the gas-phase reaction HfCpCl3 + Si(NH2)4 → Hf(NHSi(NH2)3)Cl3 + CpH, second reactant: a molecular model of an amino group; surface modeled: silicon nitride; ωB97M-V//ωB97X-D3(BJ) (remark: not checked against measurements; another of the model's groups binds in the highest saddle, which may lie too low); enthalpy of activation at 298 K (singlet pathway, from separated reactants): 51.5 kJ/mol
Si vacancy with added 4 H near the interface of SiO2 on the polar faces of 4H-SiC, 3.2 Å into the 4H-SiC from interface 1, the Si face, (0001), of 4H-SiC against SiO2; r2SCAN (remark: one site in one model; not checked against measurements); binding energy (positive if bound) relative to 4 free H atoms (Fermi level at mid-gap of 4H-SiC): 15.75 eV; binding energy (positive if bound) relative to 4 free H atoms (Fermi level at the CBM of 4H-SiC): 13.35 eV
pair of neutral Ti and Tc atoms in vacuum, lowest electronic state found, relative to the separate atoms; scalar-relativistic ωB97M-V (remark: not checked against measurements); interatomic potential at 0.25 Å: 9786.4 eV; interatomic potential at 0.3 Å: 6522.3 eV; interatomic potential at 0.35 Å: 4369.5 eV; interatomic potential at 0.4 Å: 3035.4 eV; interatomic potential at 0.45 Å: 2182.0 eV; interatomic potential at 0.5 Å: 1603.9 eV
cubic zinc sulfide, substitutional P on the S site (P_S), in its lowest form at each charge; r2SCAN (remark: one charge would lose its carrier to a band; not checked against measurements); charge-state transition level (+/0) referenced to the VBM: -0.17 eV; pressure coefficient of ε(+1/0) − EV: -97 meV/GPa; d[EC − ε(+1/0)]/dP: 156 meV/GPa
β-Si3N4(0001) with 6.0 NH2 and 6.0 NH per nm², etch step (*N)2(*NH)SiF + H(g) → (*N)2SiF• + *NH2 (H• breaking the Si-N back bond (to *NH), from the N side), 1.50 nm² cell; HSE06-D3(BJ)//r2SCAN+rVV10 with a CCSD(T) cluster correction (remark: not checked against measurements); adsorption energy before reaction (negative if bound): -0.01 eV
BaRh2B2 [I4/mmm, #139], r2SCAN structure; LAK; ballistic conductance per unit area across the (001) plane: 0.180 ×10¹⁵ S/m²; ballistic conductance per unit area across the (100) plane: 0.282 ×10¹⁵ S/m²; ballistic conductance per unit area across the (110) plane: 0.309 ×10¹⁵ S/m²; ballistic conductance per unit area across the (101) plane: 0.277 ×10¹⁵ S/m²; ballistic conductance per unit area across the (111) plane: 0.305 ×10¹⁵ S/m²
the reaction NiCl2* + SiI3* → NiCl* + SiClI3* on Si-terminated NiSi2(111); harmonic transition-state theory on r2SCAN+rVV10//rev-vdW-DF2 (remark: the same calculation in rev-vdW-DF2 missed its lab check on barriers; only an estimate, as no saddle converged); log10(kf/s⁻¹) at 200 °C, per site at unit coverages: 9.9; log10(kf/s⁻¹) at 300 °C, per site at unit coverages: 10.4; log10(kf/s⁻¹) at 400 °C, per site at unit coverages: 10.8; log10 of the backward rate constant in site⁻¹ s⁻¹ at 300 °C and unit coverages: 13.1
CF3 adsorbed on Cu(111); RPBE//rev-vdW-DF2 (remark: the same calculation in rev-vdW-DF2 missed its lab check); formation energy w.r.t. HF(g) + CH4(g) + H2(g): 3.61 eV
CH3NH2* dissociation to CH2NH2* + H* at the (0001) surface of cobalt; harmonic transition-state theory on rev-vdW-DF2 (remark: this method missed its lab check on barriers); decadic logarithm of the forward rate coefficient in s⁻¹ at 200 °C: 4.1; decadic logarithm of the forward rate coefficient in s⁻¹ at 300 °C: 5.6; decadic logarithm of the forward rate coefficient in s⁻¹ at 400 °C: 6.6; log10 of the backward rate constant in site⁻¹ s⁻¹ at 300 °C and unit coverages: 5.2; log10 of the reaction probability per incident gas molecule at 300 °C: -2.3
tetragonal (P42/nmc) Hf0.5Zr0.5O2 co-doped with Gd on 6.25% and Ti on 3.12% of the cation sites, with compensating vacancies on 1.56% of the O sites, stress-free, one quasi-random Zr15Hf14Gd2TiO63 cell; HSE06 on r2SCAN+rVV10 geometries (remark: not checked against measurements; 4f levels left out); highest occupied state relative to that of the ferroelectric Pca2_1 phase (anion alignment): -0.11 eV; CBM relative to the polar Pca21 phase's CBM, anion-aligned: 0.80 eV
C1 (CaF2-type) CoSi2 with B substituted on Si sites at the Σ11 (113)[1-10] symmetric tilt grain boundary, substituting for Si 2.4 Å from the boundary plane, one solute atom per 0.94 nm²; r2SCAN (remark: not checked against measurements); impurity segregation energy with respect to a substitutional lattice site in bulk CoSi2 (negative if bound): -0.32 eV
Co adatom on bare GaN(10-10), unreacted with the surface; PBEsol (remark: the same calculation in r2SCAN+rVV10 missed its lab check); adatom binding energy Eb, free-atom reference (positive = bound): 2.83 eV
first transition state in the aqueous cleavage of the Si-O bond of Si(OSiH3)(CH3)2-OSiH3 (a cluster model of a low-k organosilicate) by OH⁻, 3 further explicit waters, etchant at 1 mol/L, associative path; at this point: Si-O forms; ωB97M-V/SMD//B3LYP-D4; Wiberg bond index (WBI) for the Si-O bond to the departing group: 0.70; IAO-derived charge of the silicon center: 1.68 e; net atomic charge of the leaving O from IAO population analysis: -1.00 e; Wiberg bond index (WBI) for the incipient Si–O bond: 0.16
Ni2Al3 [P-3m1], C trapped at a vacancy of Ni, C next to 4 Al, including the vacancy's formation, C taken from diamond, removed Ni referred to the pure element; r2SCAN+rVV10 on rescaled r2SCAN geometries (remark: not checked against measurements); dissolution energy neglecting zero-point vibrations: 3.93 eV
single Ti atom on freestanding monolayer 1H-WS2 with a V_W defect, where it lands, in a periodic sheet of 80 atoms; r2SCAN+rVV10 (remark: the spin state depends on the k-mesh); absolute HOMO level on the vacuum scale, atom side: -5.82 eV; LUMO energy relative to the vacuum level on the atom's side: -5.61 eV
C on O's site with added F near the interface of amorphous Al2O3 on amorphous InGaZnO4, 1.2 Å into the amorphous InGaZnO4 from interface 1; HSE06 (remark: one site in one model); net spin moment, q = +3: 0.00 μB